[AM05] rhombohedral HgGa4As4S [R3m, rhombohedral] (remark: doubtful: it includes the strain energy of another functional's geometry): formation energy from the elements = -0.34 eV/atom
[SevenNet-l3i5 (machine-learned potential)] SrBiF5 [C2/c]: formation energy from the elements = -3.13 eV/atom